DFT results

Crystal  Symmetry  Functional  Bulk modulus K [GPa]
tetragonal Ta5WCo4  No. 123  EAM (force field)  173